First-principles data

Formula, Symmetry, Method, Total magnetic moment per atom [Bohr magnetons per atom]
LiDy4ReCd2, R-3m, DFT-PBEsol, 2.43